Simulation summary

AgLaO2 in I41/amd, on the lattice of AgNdO2 by PBE -> average nearest-neighbor distance 2.390 Å, average nearest-neighbor distance at the 6-coordinate La site 2.402 Å
ordered W0.5Mo0.5Te2, 2D sheet, +2.4% equibiaxial in-plane strain by PBEsol -> average nearest-neighbor distance 2.737 Å, separation of the outermost nuclei along the surface normal 4.084 Å, smallest first-neighbour distance of tungsten 2.694 Å, d_max from W to its first coordination shell 2.897 Å